Simulation summary

ordered Cd0.75Hg0.25Te (Pmm2, orthorhombic), Cd-site Zn (ZnCd) (site 2 of 2), 1 in 12 by GW (G₀W₀@r²SCAN) => calculated widest gap near the Fermi level 0.937 eV, calculated gap between filled and empty levels 0.937 eV [observed: Cd0.75Hg0.25Te (alloy, F-43m): optical gap 1.15 eV (film, electrodeposited as x = 0.72, annealed at 300 C with Hg loss, optical absorption)]
Al2Cu3Pd4(10-11) surface (P-3m1, trigonal), 9.9 Å film by HSE06 (remark: doubtful) => density of states within about 0.2 eV of the Fermi level 0.298 states/eV per atom
In3Sc2La(110) surface (P4/mmm, tetragonal), 10.2 Å film by PBEsol => work function 3.45 eV
Co7Ni (Fm-3m) by r²SCAN+rVV10 => formation energy -0.02 eV per atom
CrTi4CN4 (C2/m, monoclinic), neutral N monovacancy (VN) (next to 1 Cr and 5 Ti), 30-atom cell by PBEsol+DMFT (remark: not the ground state) => largest lasting moment of a d shell in the paramagnet 1.645 μB, largest instantaneous moment of a d shell 2.388 μB
Pd3MgP (P-1, triclinic), neutral antisite P on the Pd sublattice (PPd) (site 1 of 3), 30-atom cell, from the pure elements by r2SCAN => formation energy 1.49 eV
Zn3Cu2Sc2(100) surface (C2/m, monoclinic), 12.5 Å film by LDA (remark: doubtful: it includes the strain energy of another functional's geometry) => surface energy 1.87 J/m²
Zr6B2CS3 (P-1, triclinic), neutral H in an interstitial position (H(i)), 36-atom cell, from the pure elements by r2SCAN => formation energy 0.23 eV